Task: estimate the r2SCAN+rVV10 result for hexagonal Si$_3$N$_4$ (10-10) covered by hexagonal Ti$_2$AlN (0001).
Answer: shortest film–substrate distance 2.05 Å and interface dipole -0.526 eV

Q: What does r2SCAN+rVV10 give for monoclinic BiVO$_4$ (010) covered by orthorhombic NbB (010)?
A: The shortest film–substrate distance is 1.97 Å and the interface dipole is -1.00 eV.

Q: What does r2SCAN+rVV10 give for tetragonal Ba$_2$HfS$_4$ (001) covered by tetragonal Mo$_2$N (001)?
A: The shortest film–substrate distance is 2.57 Å and the interface dipole is 1.03 eV.

Q: What does r2SCAN+rVV10 give for cubic GaP (110) covered by hexagonal TaB$_2$ (10-11)?
A: The shortest film–substrate distance is 1.95 Å and the interface dipole is 0.00981 eV.

Task: estimate the r2SCAN+rVV10 result for monoclinic La$_2$Si$_2$O$_7$ (011) covered by cubic AuZn (110).
Answer: shortest film–substrate distance 1.99 Å and interface dipole 2.49 eV

Task: estimate the r2SCAN+rVV10 result for monoclinic Pb$_2$O$_3$ (100) covered by cubic CoAl (110).
Answer: shortest film–substrate distance 1.82 Å and interface dipole 0.152 eV

Q: What does r2SCAN+rVV10 give for I4/mcm Ta2B(001) on P63/mmc InGaO3(11-20)?
A: The shortest film–substrate distance is 2.02 Å and the interface dipole is 1.15 eV.

Q: What does r2SCAN+rVV10 give for P42/mnm TaO2(100) on I-42d CuGaSe2(103)?
A: The shortest film–substrate distance is 1.94 Å and the interface dipole is -0.356 eV.

Task: estimate the r2SCAN+rVV10 result for monoclinic Cu$_2$GeS$_3$ (010) covered by cubic Ag (111).
Answer: shortest film–substrate distance 2.51 Å and interface dipole -0.555 eV

Q: What does r2SCAN+rVV10 give for tetragonal PrOCl (001) covered by cubic NbN (100)?
A: The shortest film–substrate distance is 2.99 Å and the interface dipole is 0.0332 eV.

Q: What does r2SCAN+rVV10 give for trigonal AlAsO$_4$ (01-12) covered by monoclinic ZnWO$_4$ (110), lattice match 3?
A: The shortest film–substrate distance is 1.66 Å.

Q: What does r2SCAN+rVV10 give for Fm-3m LaSe(100) on P-3m1 SrMg2N2(0001)?
A: The shortest film–substrate distance is 2.57 Å and the interface dipole is 0.875 eV.

Q: What does r2SCAN+rVV10 give for P63/mmc Zr(0001) on P63/mmc Li3As(0001)?
A: The shortest film–substrate distance is 2.67 Å and the interface dipole is 2.55 eV.

Task: estimate the r2SCAN+rVV10 result for P63/mmc CuS(0001) on Fm-3m TaN(100), fit 2.
Answer: shortest film–substrate distance 2.10 Å

Task: estimate the r2SCAN+rVV10 result for trigonal BaMg$_2$P$_2$ (0001) covered by orthorhombic TiGe$_2$ (010).
Answer: shortest film–substrate distance 2.30 Å and interface dipole 1.54 eV

Task: estimate the r2SCAN+rVV10 result for cubic ZrO$_2$ (110) covered by hexagonal Ti (0001).
Answer: shortest film–substrate distance 1.98 Å and interface dipole 2.74 eV

Task: estimate the r2SCAN+rVV10 result for tetragonal ZrSiO$_4$ (110) covered by cubic Au (100).
Answer: shortest film–substrate distance 2.37 Å and interface dipole 0.368 eV

Task: estimate the r2SCAN+rVV10 result for trigonal SiO$_2$ (10-10) covered by cubic Mg$_2$Sn (111), lattice match 2.
Answer: shortest film–substrate distance 1.89 Å

Task: estimate the r2SCAN+rVV10 result for rhombohedral Sb$_2$TeSe$_2$ (0001) covered by trigonal PtTe$_2$ (0001).
Answer: shortest film–substrate distance 3.75 Å

Q: What does r2SCAN+rVV10 give for Pm-3m BaZrO3(100) on Fd-3m Ge(100)?
A: The shortest film–substrate distance is 2.02 Å and the interface dipole is -4.03 eV.

Task: estimate the r2SCAN+rVV10 result for orthorhombic Sr$_3$P$_4$ (010) covered by cubic Au (100).
Answer: shortest film–substrate distance 2.48 Å and interface dipole 2.07 eV

Task: estimate the r2SCAN+rVV10 result for Cmce Ga(001) on P-4m2 AlGaAs2(100) [zincblende (110)].
Answer: shortest film–substrate distance 2.46 Å and interface dipole -0.458 eV

Task: estimate the r2SCAN+rVV10 result for orthorhombic Ba$_2$ZnSb$_2$ (010) covered by cubic Au (110), lattice match 2.
Answer: shortest film–substrate distance 2.69 Å and interface dipole 2.28 eV

Task: estimate the r2SCAN+rVV10 result for rhombohedral Al$_2$O$_3$ (01-12) covered by hexagonal NbGe$_2$ (10-11), lattice match 4.
Answer: shortest film–substrate distance 1.97 Å and interface dipole 0.741 eV